First-principles data

DFT (r2SCAN) gives an O atom (bonded to 1 Ga and 3 Zn; 3.05 Å from the defect) at an O vacancy holding one H (charge +1; as H on metal; the missing O was bonded to 1 In and 3 Zn; nearest metals Zn at 1.8 Å, Zn at 1.8 Å, Zn at 2.0 Å, In at 2.4 Å and Ga at 3.6 Å) in amorphous In-Ga-Zn oxide (In:Ga:Zn = 1:1:4) (remark: such values missed their lab check; a learned potential made the glass) a C_Q(¹⁷O) of -2.33 MHz and an asymmetry parameter of the nuclear quadrupole interaction of 0.78.